First-principles data

Formula, System, Method, Remark, Result
H interstitial near the Si(110) interface with SiO₂, "1.5 Å into the Si from interface 1, bonded to 2 Si at charge +1, bonded to 1 Si at charge -1", HSE06 hybrid DFT, one site in one model; one charge is only metastable; this method missed its lab check, "+1/0 CTL with respect to the VBM of Si 1.30 eV; (+1/0) charge transition level below the CBM of Si -0.17 eV; +1/0 CTL referenced to the VBM of amorphous SiO₂ 4.83 eV; EC − Et (+1/0, a-SiO₂) 2.64 eV"
Si dangling bond back-bonded to two Si atoms and one O atom near the interface of the HfO₂/nitrided SiO₂/Si(001) stack, "0.4 Å into the Si from interface 4, the lower (001) face of Si against SiO2", HSE06 hybrid DFT, one site in one model; this method failed its lab check, "+1/0 CTL with respect to the VBM of Si 0.24 eV; (+1/0) charge transition level below the CBM of Si 0.89 eV; +1/0 CTL referenced to the VBM of amorphous HfO₂ 3.37 eV; EC − Et (+1/0, a-HfO₂) 2.18 eV; +1/0 CTL referenced to the VBM of amorphous SiO₂ 4.19 eV; EC − Et (+1/0, a-SiO₂) 3.28 eV"
a Si vacancy with added 2 H near the interface of Si3N4 on Si(001), 3.8 Å into the Si from interface 1, HSE06 hybrid DFT, one site in one model; this method missed its lab check, +2/+1 CTL with respect to the VBM of Si 0.06 eV; +1/0 CTL with respect to the VBM of Si 0.46 eV; 0/-1 CTL with respect to the VBM of Si 0.83 eV
Si₄O₅N₂ on Si(001), "Si dangling bond (backed by three Si, a centre of the Pb family) near the interface, 0.9 Å into the Si from interface 1", r2SCAN meta-GGA, one site in one model; one charge is only metastable; the same calculation in HSE06 failed its lab check, 0/-1 CTL with respect to the VBM of Si 0.83 eV